According to r2SCAN+rVV10, the reaction Hf(acnac)* + 3 F* → Hf vacancy + HfF3(acnac)(g) (acnac = 4-iminopent-2-en-2-olate) at a top Hf atom (originally bonded to 6 F) on HfF₄ surface with (100) orientation (surface area of 1.52 nm² per cell) (remark: not checked against measurements) has an etch product desorption energy of 4.57 eV.

According to optB88-vdW//rev-vdW-DF2, the reaction TiCp(NH)Cl3* → TiCp(NH)Cl2* + Cl* on N/Ti-terminated TiN(100) (remark: this method puts whole depositions too far uphill) has a reaction energy E_rxn, non-interacting separate adsorbates of 0.13 eV.

According to HISS, an interstitial H atom complexed with N incorporated on the O sublattice (Hᵢ–N_O) in monoclinic HfO₂ (3-fold Hf-coordinated O site, mean distance 2.08 Å, total magnetic moment 1 μB for q = +3 and 0 μB for q = +2, metastable configuration for q = +2) (remark: one charge is never the lowest (negative U); it has rearranged away from the named sites; the pair isn't bound at some charges; such barriers missed their lab check, and real ones can be far lower) has an electron capture barrier from Marcus theory (initial charge state +3) of 0.92 eV.

According to ωB97M-V//ωB97X-D3(BJ), the gas-phase dissociation GaMe2(NMe3)⁻ → GaMe2⁻ + NMe3 (remark: not checked against measurements) has a 0 K dissociation energy of 0.22 eV.

According to HSE06 (relaxed in HSE06), interstitial O in a-InGaZnO₄ cooled at a rate of 3 K ps⁻¹ (at a site where it rests at charge 0 as a peroxide ion, with O bonded to In at 2.19 Å, In at 2.22 Å, Zn at 2.26 Å, and O bonded to Ga at 2.10 Å, Zn at 2.11 Å) (remark: a learned potential made the glass; not checked against measurements, and a related check on crystals missed; one site in one model) has an effective Hubbard correlation energy U of the defect of -0.57 eV.

According to CCSD(T)//ωB97X-D3(BJ), the gas-phase dissociative ionization e⁻ + MoMeCl4 → MoCl4 + CH3⁺ + 2 e⁻ (remark: not checked against measurements; some of this molecule's thresholds have a large triples correction) has a thermochemical reaction threshold ΔE(0 K) of 10.86 eV.

At the r²SCAN level, the Σ3 (55-1)/(117)[1-10] asymmetric tilt grain boundary in fcc Al (remark: not checked against measurements) shows a work of separation of the interface of 1.84 J/m2.

According to r2SCAN+rVV10, the reaction C6H11* + H2 → C6H12 + H* at a full inhibitor layer of 3-hexyne (bound by hexyne + H* → C6H11*; 2.7 per nm²) on a-TiO₂ with a surface OH coverage of 4.1 per nm² (A = 1.46 nm² per cell) (remark: one patch of a glass that a learned potential made) has a length of the new H-O bond in the product of 0.97 angstrom.

At the PBE0-D3(BJ)/SMD//B3LYP-D4 level, H₂O + SiF₃(OS(O)₂(OH)) → H₂SO₄ + SiF₃(OH) (in water) (1 molar in pure water, molecules treated as undissociated, explicit solvent omitted) (remark: checked against only a few measurements) shows a change in Gibbs energy on reaction at 25 °C of -49.8 kJ/mol.

According to r²SCAN, an O atom (bonded to 4 In; 3.32 Å from the defect) at interstitial H (charge +1; as a hydroxyl; nearest metals In at 2.5 Å, In at 2.6 Å, In at 2.8 Å, In at 2.9 Å and In at 2.9 Å) in amorphous indium-gallium oxide (3:1 In:Ga) (remark: not checked against measurements; a learned potential made the glass; without the cell's charged background, about 0.2 eV higher per unit of positive charge; with the core hole its sign may differ) has a ΔEB(O 1s, initial state) with respect to the pristine-film O average of -0.09 eV and a defect-induced initial-state shift in the O 1s binding energy of the same atom of 0.13 eV.

At the HSE06 on r2SCAN geometries level, ZnO (space group P6_3mc) doped with 8.8×10²⁰ cm⁻³ of Ge replacing 2.08% of the Zn atoms (neutral dopants arranged periodically, fixed undoped r2SCAN cell, without spin-orbit interaction) (remark: this method missed its lab check) shows a theoretical host band gap change from the same number of free electrons alone (jellium countercharge, no dopant atoms) of -0.192 eV, an optical bandgap increase of the undoped host with as many excess electrons in a homogeneous neutralizing background of 1.503 eV, a conductivity effective mass of the undoped host with an equal electron concentration in jellium of 0.479 m0 and an unscreened plasma energy ħω_p of the undoped host at the same electron density in jellium of 2.25 eV.

At the HSE06 (partly with r2SCAN force constants) + T-matrix level, a vacant As lattice site in AlAs (q = +1) (remark: not checked against measurements; the defect's scattering is probably a little low; a weak resonance can come from the cell's size; a lower structure may have been missed; this charge state may not be the stable one; rough, as an atom is too loosely held to be harmonic) shows a resonant frequency of phonon–defect scattering of 0.95 THz.

According to scalar-relativistic Hartree-Fock, an isolated pair of neutral Br and Ir atoms (lowest electronic state found, head-on collision, by centre-of-mass energy) (remark: not checked against measurements) has a classical turning point at 300 eV of 0.934 angstrom, a classical turning point at 1000 eV of 0.689 angstrom and a classical turning point at 3000 eV of 0.509 angstrom.

According to r2SCAN+rVV10, HfO₂:Mg (Pca2₁, 3.12% cation-site substitution, 1.56% of O sites vacant for charge balance) (Hf₃₁MgO₆₃ SQS supercell, one configuration, matched to the polar phase's (001) plane at +3% biaxial strain, own lowest-energy orientation) has an effective coordination number (ECN) of Mg of 5.0, an average bond distance of Mg to its bonded neighbors of 2.090 angstrom, an effective coordination number (ECN) of Hf of 6.5, an average bond distance of Hf to its bonded neighbors of 2.136 angstrom, an effective coordination number (ECN) of O of 3.3 and an average bond distance of O to its bonded neighbors of 2.135 angstrom.

At the r²SCAN level, layered hexagonal (held flat) GaN with Sc on 16.7% of the cation sites (clamped to the wurtzite phase's (0001) plane at -1% biaxial strain, one quasi-random Ga40Sc8N48 cell) (remark: the same calculation in HSE06 missed its lab check) shows a theoretical band gap (counting any defect levels) of 2.5 eV.

According to LAK on r2SCAN geometries, a Zn atom (bonded to 4 O at 1.91 to 2.04 Å) in amorphous In-Ga-Zn oxide (In:Ga:Zn = 1:4:1) (defect-free, quenched sample 2) (remark: such values missed their lab check; a learned potential made the glass) has a C_Q (e²qQ/h) of ⁶⁷Zn of 25.7 MHz.

According to r²SCAN, an O atom (bonded to 4 In at 2.14 to 2.34 Å) in amorphous In2O3 (defect-free, quenched sample 4) (remark: such values missed their lab check; a learned potential made the glass) has a C_Q(¹⁷O) of 2.20 MHz and an EFG asymmetry parameter η of 0.22.

According to r²SCAN, a Zn atom (bonded to 4 O; 3.81 Å from the defect) at an O vacancy holding one H (charge -1; as H on metal; the missing O was bonded to 1 In, 1 Ga and 1 Zn; nearest metals Ga at 1.7 Å, In at 2.1 Å, Zn at 2.5 Å, Ga at 2.9 Å and Ga at 3.1 Å) in amorphous phase of In-Ga-Zn-O with 1:2:1 cation stoichiometry (remark: such values missed their lab check; a learned potential made the glass; it may ionize in a larger cell; metals trap two of the electrons, and in HSE06 such forms are almost never as stable as charge +1) has a C_Q (e²qQ/h) of ⁶⁷Zn of 17.1 MHz and an EFG asymmetry parameter η of 0.54.

According to HSE06 at r2SCAN's lattice, Mg incorporated on the Si sublattice (MgSi) in beta-Si₃N₄ [P6₃/m] (charge -2, Cs symmetry, local vibrational mode: the highest of 3, mostly of atoms other than the defect's Mg) has a harmonic wavenumber of 1219 cm-1.

According to GGA-PBEsol, Hf₀.₅Zr₀.₅O₂ (Pca2₁) doped with Ce at 6.25% of the cation sublattice (coherently strained (111) film, -3% biaxial, disorder represented by one Hf₁₅Zr₁₅Ce₂O₆₄ quasirandom cell, single ferroelectric domain, 1-axis long, 3-axis parallel to the fluorite-referenced polarization) (remark: not checked against measurements) has an e33 of -2.31 C/m², an e31 of -1.06 C/m², an e32 of -1.85 C/m², an e15 of -0.07 C/m² and an e24 of 0.88 C/m².

According to transition-state theory on r2SCAN+rVV10, the reaction C2H5* → H* + C2H4(g) (β-hydride elimination; the group's β H atom goes to a surface Ga atom that is two bonds from its site) at two neighbouring top atoms (Ga-C2H5 and Ga-H) on GaN(0001) with H background coverage around the reaction site (H coverage of 3/4 monolayer, surface supercell of 1.05 nm²) (remark: not checked against measurements; the products lie above the transition state) has a log10[k(700 °C)/s⁻¹] of 8.1, a log10[k(900 °C)/s⁻¹] of 8.9 and a log10[k(1100 °C)/s⁻¹] of 9.6.

At the transition-state theory on HSE06-D3(BJ)//r2SCAN+rVV10 with a ωB97M-V cluster correction level, the reaction H* + H* → H2(g) (recombinative desorption) at two bonded surface atoms (Si-H and Si-H) on H-covered Si(110) (A = 1.25 nm² per surface cell) (remark: r2SCAN+rVV10 missed its lab check on barriers) shows a log10[k(400 °C)/s⁻¹] of -8.8, a log10[k(600 °C)/s⁻¹] of -3.6, a log10[k(800 °C)/s⁻¹] of -0.4 and a log10[k(1000 °C)/s⁻¹] of 1.8.

According to r2SCAN+rVV10, polar orthorhombic (Pca21) ZrO2 with La on 12.5% of the cation sites and compensating vacancies on 3.12% of the O sites ((111) film at 0% biaxial strain, one quasi-random Zr28La4O62 cell, single domain, axis 1 the long one and 3 along the polarization as counted from fluorite) (remark: the polar phase is strongly distorted) has a clamped-ion piezoelectric constant e33 of 0.42 C/m², an ionic contribution to the piezoelectric coefficient e33 of -0.86 C/m² and a clamped-ion elastic stiffness C33 of 416 GPa.

At the r2SCAN+rVV10 level, the reaction AsH3(g) → AsH2* + H* (dissociative adsorption) at the two atoms of one dimer (bare Ge and bare Ge) on clean Si(001)-2×1, with its top layer of Ge (2.36 nm² cell) shows an As-Ge bond length of the newly formed bond in the product of 2.45 angstrom and a H-Ge bond length of the newly formed bond in the product of 1.54 angstrom.